Calculations on the (121) face of orthorhombic CdAsP in I212121 with DFT-r2SCAN yield a surface energy of 0.59 J/m². With r2SCAN+rVV10, we obtain for the (001) face of tetragonal Cu2MgSiTe4 in I-42m (remark: may be polar) a surface energy of 1.00 J/m². With DFT-r2SCAN, we obtain for the (110) face of monoclinic Y2MgHfS6 in P21/c a surface energy of 0.73 J/m². With DFT-r2SCAN, we obtain for the (01-12) face of trigonal Sc2O2Se in P-3m1 a surface energy of 0.81 J/m². With DFT-r2SCAN, we obtain for the (01-12) face of trigonal W2Pt2C in P-3m1 a surface energy of 1.50 J/m². With DFT-r2SCAN, we obtain for the (100) face of tetragonal KNaLa2TiVO8 in P4mm a surface energy of 0.98 J/m². With DFT-r2SCAN, we obtain for the (001) face of monoclinic Hf5O9F2 in P21 a surface energy of 0.20 J/m². With r2SCAN+rVV10, we obtain for the (100) face of orthorhombic Al7As5S3 in Pmc21 a surface energy of 0.74 J/m². With DFT-r2SCAN, we obtain for the (100) face of orthorhombic HfZr2TaC2N2 in Cmmm a surface energy of 1.59 J/m². Calculations on the (110) face of tetragonal Lu3Mg2GaHf2O12 in I41/acd with DFT-r2SCAN yield a surface energy of 1.94 J/m². With DFT-r2SCAN, we obtain for the (010) face of orthorhombic Ba2Sr3NiCu4 in Cmcm a surface energy of 0.29 J/m². Calculations on the (001) face of tetragonal BaPb4Bi5Cu5O10Se5 in P4/n with r2SCAN+rVV10 yield a surface energy of 0.23 J/m². Calculations on the (10-2) face of monoclinic Sn2GeO6 in P21/c with r2SCAN+rVV10 yield a surface energy of 1.56 J/m². Calculations on the (-221) face of triclinic Mg11BeSi12As24 in P1 with DFT-r2SCAN yield a surface energy of 0.74 J/m². Calculations on the (11-20) face of hexagonal Al3BC in P63cm with DFT-r2SCAN yield a surface energy of 1.69 J/m². Calculations on the (010) surface of Ba2CaB2N4 in C2/m with r2SCAN+rVV10 yield a surface energy of 1.06 J/m². Calculations on the (10-10) surface of Pr5Si4 in P6/mmm with DFT-r2SCAN yield a surface energy of 1.04 J/m². With DFT-r2SCAN, we obtain for the (100) face of monoclinic TbFeSi2 in P21/m a surface energy of 1.54 J/m². With DFT-r2SCAN, we obtain for the (01-12) face of rhombohedral Ba3Sn2Te6 in R-3c a surface energy of 0.28 J/m². With DFT-r2SCAN, we obtain for the (100) face of monoclinic Cu2PdO4 in C2/m a surface energy of 0.19 J/m². With DFT-r2SCAN, we obtain for the (101) face of moganite (SiO2) in C2/c (remark: may be polar) a surface energy of 2.29 J/m². When SiO2 (amorphous) is measured, the mean surface energy is 0.26 J/m² (siloxane (Si-O-Si) surface). Calculations on the (0001) face of hexagonal Zr7Ge2C6 in P63/mmc with DFT-r2SCAN yield a surface energy of 1.18 J/m². With DFT-r2SCAN, we obtain for the (011) face of triclinic V8O15 in P-1 a surface energy of 1.08 J/m². Calculations on the (211) face of orthorhombic CaCuAl in Imma with DFT-r2SCAN yield a surface energy of 0.91 J/m².